Simulation summary

With r2SCAN meta-GGA, we obtain for intermetallic HoPdPb (space group P-62m) an energy of formation of -0.81 eV/atom.

Calculations on calcium bromide (CaBr2) (space group P-3m1) with the Bethe-Salpeter equation (on r²SCAN's bands) yield a binding energy of the lowest singlet exciton by the Bethe-Salpeter equation of 1.055 eV, a height of the first bright exciton above the lowest singlet of 0.000 meV, a total oscillator strength of the first bright exciton of 0.83 per nm³ and a height of the lowest singlet exciton above the lowest triplet of 121.7 meV.

Calculations on HfO(ClO2)2 (space group C2221) with r2SCAN meta-GGA yield a density of 3.86 g/cm³, an energy above competing phases of 340 meV/atom and a cohesive energy of 4.02 eV/atom.

Calculations on 4Hc-tantalum diselenide with r2SCAN meta-GGA yield a width of the clear window above the lowest plasmon of 0.43 eV, a width of the hyperbolic range of photon energy of 0.30 eV, a chroma C* of 8, a lightness L* of 60, a redness a* of -2 and a yellowness b* of -7.

Calculations on intermetallic Pt7Al (space group Fm-3m) with r2SCAN meta-GGA yield a net moment of 0.00 μB/atom.

Calculations on the scandium niobium molybdenum carbide Sc2NbMoC4 (space group R-3m) with PBEsol with the coupling to phonons yield a Sommerfeld coefficient γ of 11.95 mJ/(mol K²).

With r2SCAN meta-GGA, we obtain for Ra2SmTaO6 (space group Fm-3m) a volume of 16.1 Å³/atom.

With phonons alone in r²SCAN, at 300 K, we obtain for NaSrCu2P2 (space group P-3m1) a mean free path of electrons at 300 K in r2SCAN of 19.1 nm.